Simulation summary

*N2O → *N2 + *O on CH2CHCHCH2*-precovered Ru(0001), 2.0 CH2CHCHCH2* nm⁻², 1.02 nm² surface supercell; rev-vdW-DF2 (remark: this method missed its lab check on clean surfaces' barriers; the clean surface's value is doubtful); ΔΔE_TS (covered − clean, each vs. gas phase): -0.10 eV
reaction Al(CH3)3* → Al(CH3)2* + CH3* on Al/Ni-terminated NiAl(110) precovered with 3.0 (EtCp) per nm², 1.64 nm² surface supercell; RPBE//rev-vdW-DF2 (remark: the saddle has no imaginary mode on a rigid slab; the layer rearranges into a higher form than its reference, and a lower one may exist; it binds differently on the clean surface; the clean surface's cell may differ in width); ΔΔE_TS (covered − clean, each vs. gas phase): 0.55 eV
reaction Rh(CH2CHCHCH2)(Cp)* → Rh(CH2CHCCH2)(Cp)* + H* on Rh(111) precovered with 10.2 O per nm², 1.57 nm² surface supercell; rev-vdW-DF2 (remark: this method missed its lab check on clean surfaces' barriers; it binds differently on the clean surface); ΔΔE_TS (covered − clean, each vs. gas phase): 1.79 eV
Mo(CH2CHCHCH2)3(ads) → Mo(CH2CHCHCH2)2(CH2CHCHCH)(ads) + H(ads) on Mo(110) at a H precoverage of 11.4 nm⁻², 1.75 nm² surface supercell; rev-vdW-DF2 (remark: this method missed its lab check on clean surfaces' barriers; the barrier may be far too high, as the path may not begin at the reactant's lowest pose; the clean surface was searched harder than the layer); ΔΔE_TS (covered − clean, each vs. gas phase): 4.34 eV
the reaction SiH3Cl* → SiH2Cl* + H* on Si-terminated tetragonal MoSi2(112) precovered with 5.6 I per nm², 1.24 nm² cell; optB88-vdW//rev-vdW-DF2 (remark: the same calculation in rev-vdW-DF2 missed its lab check on clean surfaces' barriers; the surface itself rearranges; the layer rearranges into a higher form than its reference, and a lower one may exist; the search may have missed a lower arrangement of the layer; it binds differently on the clean surface); ΔΔE_TS (covered − clean, each vs. gas phase): 0.95 eV
reaction Ir(cod)(Cp)* → Ir(cyclo[CCH2CH2CHCHCH2CH2CH])(Cp)* + H* on Ir(211) precovered with 1.6 (Cp) per nm², 1.82 nm² cell, cod: 1,5-cyclooctadiene; optB88-vdW//rev-vdW-DF2 (remark: the same calculation in rev-vdW-DF2 missed its lab check on clean surfaces' barriers; the barrier may be far too high, as the path may not begin at the reactant's lowest pose; the clean surface was searched harder than the layer); ΔΔE_TS (covered − clean, each vs. gas phase): 0.63 eV
Ta(CH3)3Cl2* → Ta(CH2)(CH3)2Cl2* + H* on TaSi2(10-12), Si-terminated, 3.9 N(CH3)2 nm⁻² precoverage, 1.53 nm² surface supercell; r2SCAN+rVV10//rev-vdW-DF2 (remark: the same calculation in rev-vdW-DF2 missed its lab check on clean surfaces' barriers; the surface itself rearranges; the layer rearranges into a higher form than its reference, and a lower one may exist; getting through the layer probably has a higher barrier; it binds differently on the clean surface); ΔΔE_TS (covered − clean, each vs. gas phase): 1.80 eV
elementary step SiH3Cl* → SiH2Cl* + H* on CoSi(100) (Co/Si termination) precovered with 1.9 ethylcyclopentadienyl (EtCp) per nm², 1.56 nm² surface supercell; RPBE//rev-vdW-DF2 (remark: the clean surface's value is doubtful; the clean surface's cell may differ in width); ΔΔE_TS (covered − clean, each vs. gas phase): 0.14 eV
hydrogen transfer to the surface (N(CH3)2* → CH3NCH2* + H*) on Si-terminated Mo3Si(110) with an initial Si adatom density of 11.8 nm⁻², 1.35 nm² surface supercell; RPBE//rev-vdW-DF2 (remark: the barrier may be too low, as DFT didn't follow the whole path); ΔΔE_TS (covered − clean, each vs. gas phase): 0.08 eV